DFT results

Compound & Space group & Theory & Remark & Formation energy [eV per atom] & experiment \\
\hline
HfNi2B2 & I4/mmm & r2SCAN meta-GGA & - & -0.68 & - \\
In3Ga2Sn2 & C2/m & HSE06 hybrid DFT & doubtful: it includes the strain energy of another functional's geometry & 0.07 & - \\
Fe$_{5}$Pt$_{4}$Pd & P2/m & DFT (PBEsol) & - & -0.17 & - \\
Ba3CaO4 & Pm-3m & HSE06 hybrid DFT & doubtful: two programs disagree under PBEsol & -2.60 & - \\
WRuB$_{4}$ & P$\bar{6}$m2 & DFT-LDA & doubtful: it includes the strain energy of another functional's geometry & -0.36 & - \\
Sc4Rh2Ga & R-3m & HSE06 hybrid DFT & doubtful: it includes the strain energy of another functional's geometry & -0.87 & - \\
La$_{2}$RuIr$_{3}$ & P6$_{3}$/mmc & PET-OMat-S (machine-learned potential) & - & -0.57 & - \\
CaPtSi & P2$_{1}$3 & HSE06 hybrid DFT & - & -1.05 & - \\
Ag$_{4}$Cu & P4/mmm & r2SCAN+rVV10 & - & 0.05 & - \\
K2Fe2AlGaH12 & C2 & DFT (PBEsol) & - & -0.20 & - \\
LaIrGeN & P4/nmm & r2SCAN+SOC & - & -1.03 & - \\
La$_{6}$SbAs$_{5}$ & C2/m & vdW-DF2 & doubtful: it includes the strain energy of another functional's geometry & -1.47 & - \\
Zr5Se8 & R-3m & BLYP & doubtful: it includes the strain energy of another functional's geometry & -1.43 & - \\
La$_{4}$Cu$_{8}$Ge$_{2}$SbP$_{5}$ & Fmm2 & HSE06 hybrid DFT & - & -0.76 & - \\
TaNb$_{5}$B$_{8}$ & C2 & r2SCAN+rVV10 & doubtful: it includes the strain energy of another functional's geometry & -0.86 & - \\
Co$_{3}$PdZr$_{2}$Si$_{4}$ & C222 & TPSS & doubtful: it includes the strain energy of another functional's geometry & -0.81 & - \\
KCuH2 & C2/m & MACE-MPA-0 (machine-learned potential) & - & -0.20 & - \\
Be4CdZn3Te8 & P3m1 & DFT (PBEsol) & - & -0.32 & - \\
SnS$_{2}$ & Pa$\bar{3}$ & DFT (PBEsol) & - & -0.22 & SnS2 (P-3m1): formation enthalpy = -154 kJ/mol (298 K) \\
Ti$_{4}$Mn$_{4}$Co$_{4}$SnGe$_{3}$ & P$\bar{4}$3m & DFT (PBEsol) & - & -0.44 & - \\
In$_{4}$PAs$_{2}$Sb & I$\bar{4}$2m & HSE06 hybrid DFT & doubtful: it includes the strain energy of another functional's geometry & -0.31 & - \\
WCo$_{3}$Al$_{2}$ & P4/mmm & DFT-LDA & doubtful: it includes the strain energy of another functional's geometry & -0.46 & - \\
LiB$_{6}$C & Amm2 & PET-MAD-S 1.6 (machine-learned potential) & - & -0.30 & - \\
Zn$_{3}$CdSn$_{4}$As$_{6}$Sb$_{2}$ & P1 & DFT (PBEsol) & - & -0.08 & - \\